We ran r²SCAN+rVV10 on CaSn2Sb2 (Cmcm) and found that its volume is 30.3 Å³/atom. When Ag2HgGeO4 (Fmm2) is calculated with DFT (r2SCAN), the volume is 15.3 Å³/atom.